Calculated properties

Q: What does r2SCAN give for MgP4 in P2_1/c, No. 14?
A: The E_f is -0.4 eV per atom.

Q: What does rVV10 give for the neutral Bi vacancy (site 3 of 3) in Ge4Bi3InTe10 in Pm, No. 6 (36-atom cell)?
A: The average DOS within approximately ±0.4 eV of the Fermi level is 0.449 states/eV per atom.

Q: What does HSE06 give for the neutral Te vacancy (site 2 of 2) in ordered Ba0.5Sr0.5Te in R3m, No. 160 (28-atom cell) (remark: doubtful: the step to a band edge, which was taken from another method's bands, may not hold here)?
A: The theoretical widest gap in the density of states around E_F is 2.196 eV.

Q: What does HISS give for a (11-20) slab of Mg4Pt2GaGe (about 11 Å thick (on the ordered crystal's own axes), with Cd for the outermost Mg) (remark: doubtful)?
A: The average DOS within approximately ±0.2 eV of the Fermi level is 0.299 states/eV per atom.

Task: estimate the r2SCAN result for NbV3O10 in P1, No. 1 (remark: doubtful).
Answer: hole effective mass (harmonic mean over directions) 2.188 m_e

Q: What does HSE06 give for BaAuZn2Si(100) surface in I4mm, No. 107 (4.4 Å film)?
A: The work function φ is 2.9 eV.

Task: estimate the HSE06 result for Li substituting for Ag in Ag3Sn in Pm-3m (1 in 24) (remark: doubtful).
Answer: average DOS within approximately ±0.4 eV of the Fermi level 0.251 states/eV per atom

Task: estimate the PET-OMat-S (machine-learned potential) result for Nb4Mo3Ru2(10-10) surface in P-3m1, No. 164 (7.7 Å film).
Answer: specific surface energy 2.6 J m⁻²

Q: What does SevenNet-0 (machine-learned potential) give for BaMn2C2 in I4/mmm, No. 139?
A: The compression modulus is 71 GPa.

Q: What does PBEsol give for ordered Cs0.2Rb0.8Br(110) surface in I4/mmm, No. 139 (3.5 Å film)?
A: The ionisation energy is 5.6 eV.

Task: estimate the vdW-DF3-opt2 result for Zr2Ni3CuGa2 in P3m1, No. 156.
Answer: average DOS within approximately ±0.4 eV of the Fermi level 0.608 states/eV per atom

Task: estimate the SCAN+rVV10 result for ScNiGe(010) surface in Pnma, No. 62 (8.1 Å film).
Answer: work function φ 4.1 eV